With DFT-r2SCAN, we obtain for the barium platinum antimonide BaPtSb (space group #194) an electrical resistivity due to phonon scattering at 300 K along the least resistive direction of 43.56 uOhm cm, an electrical resistivity anisotropy ratio (max/min) of 19.12, a r2SCAN electron-phonon resistivity at 77 K in the Ziman approximation of 14.43 uOhm cm, a phonon-limited temperature coefficient of resistivity α (r2SCAN, 300 K) of 0.34 % per K, a Drude relaxation time at 300 K (r2SCAN) of 4.2 fs and a r2SCAN plasma frequency of 4.27 eV.

With PBE, from the optical spectrum, we obtain for Na$_{2}$SbBr$_{4}$ (space group #139) (wavelength: 633, thickness: 10) a free-carrier plasma frequency ω$_{p}$ of 3.73 eV.

With DFT-r2SCAN, we obtain for MgGa$_{2}$Ge$_{2}$O$_{8}$ (space group #14) a theoretical minimum direct band gap of 3.51 eV.

Calculations on PbSiO$_{4}$ (space group #141) with DFT-r2SCAN yield a DOS effective mass of electrons m$_{de}$ of 0.20 mₑ, an effective electron mass m$_{n}$* in the direction of lowest mass of 0.20 mₑ, a maximum directional electron effective mass of 0.21 mₑ, a CB to CB+1 separation ΔE at the CBM k-point of 2.04 eV, a m*$_{DOS}$,h of 4.51 mₑ and a smallest principal effective mass of holes of 2.50 mₑ.